| compound | symmetry | system | theory | result |
|---|---|---|---|---|
| barium diselenide | I4/mmm, no. 139 | - | GGA-PBE | lowest ω_opt(Γ) (< 0 if imaginary) 66.86 cm⁻¹ |
| GaCrP | P-62m, no. 189 | - | GGA-PBEsol | formation enthalpy -0.09 eV atom⁻¹ |
| InSb3Se3Te3 | Cm | on the lattice of BiSb3Se3Te3 | PBE+D3(BJ) | mean nearest-neighbour distance 2.918 Å; average distance from the In site to its 6 nearest neighbors 2.990 Å |
| GaAl2B3Sb6 | P3m1, no. 156 | - | AM05 | formation enthalpy 0.33 eV atom⁻¹ |